{"compound": "CuFe2S3", "space_group": "Pnma", "method": "HSE06 hybrid DFT", "D(E) averaged from about 0.4 eV below to about 0.4 eV above EF [states/eV per atom]": 0.397}